r²SCAN+D4 gives a neutral In vacancy (site 3 of 6) in In6AlAs2Sb5 [Cm] (42-atom cell, from the pure elements) a ΔEf of 2.56 eV.